crystal & symmetry & functional & formation energy from the elements [eV atom⁻¹] \\
\hline
Au3PdTi2 & P4mm & MACE-MPA-0 (machine-learned potential) & -0.52 \\